Task: estimate the r2SCAN result for Ta3WSi3 (space group R3m).
Answer: mean atomic volume 17.0 Å³/atom

Task: estimate the PET-OMat-S (machine-learned potential) result for TaCo4Ge5 (space group P4/mmm).
Answer: E_form -0.01 eV atom⁻¹